Cs3Ru2As3 [P21/m, No. 11] was studied in r2SCAN+rVV10, where its mean Bader charge (Cs) equals 0.67 e, its mean Bader charge (Ru) equals -0.09 e and its mean Bader charge (As) equals -0.62 e.

Within r2SCAN meta-GGA, SbP4O12 [P-1, No. 2] is found to have a mean Bader charge (Sb) of 2.77 e, a mean Bader charge (P) of 3.86 e and a mean Bader charge (O) of -1.52 e.

Within r2SCAN+rVV10, C14H8F16I2N2 [P-1] is found to have a mean Bader charge (C) of 0.88 e, a mean Bader charge (H) of 0.06 e, a mean Bader charge (N) of -1.34 e, a mean Bader charge (I) of 0.22 e and a mean Bader charge (F) of -0.66 e.

Within r2SCAN meta-GGA, Ca6Ag5Si [Cmmm, No. 65] is found to have a mean Bader charge (Ca) of 1.34 e, a mean Bader charge (Ag) of -1.22 e and a mean Bader charge (Si) of -1.93 e.